Calculated properties

Crystal & Theory & Remark & Result \\
\hline
CHNH(a) → HCN(a) + H(a) on the Ru(10$\bar{1}$1) facet & harmonic transition-state theory on r2SCAN+rVV10//rev-vdW-DF2 & the same calculation in rev-vdW-DF2 missed its lab check on barriers & log10 of the forward rate constant in s⁻¹ (200 °C) 2.7; log10 of the forward rate constant in s⁻¹ (300 °C) 4.6; log10 of the forward rate constant in s⁻¹ (400 °C) 5.9; log10 of the backward rate constant in s⁻¹ (300 °C, per site at unit coverages) 2.2 \\
gas-phase reaction GeMe(OH)3 → GeMe(OH)2 + OH & a collision-limit estimate on PBE0-D3(BJ) & not checked against measurements & log10 of an upper bound on the high-pressure rate constant in s⁻¹ (200 °C) -28.8; log10 of an upper bound on the high-pressure rate constant in s⁻¹ (300 °C) -20.5; log10 of an upper bound on the high-pressure rate constant in s⁻¹ (400 °C) -14.7 \\